First-principles data

compound & space group & system & theory & magnetic moment per atom [μB/atom] \\
\hline
BaCa2CuSnSiO8 & P3 & - & r2SCAN & 0.07 \\
MnN$_{2}$Se$_{2}$ & #12 & ↑↑ spin arrangement & LDA & 0.52 \\